We ran r2SCAN on ReZnBa2O6 in Fm-3m and found that its density is 7.77 g/cm³, its energy above competing phases is -5 meV/atom and its cohesive energy is 5.41 eV/atom.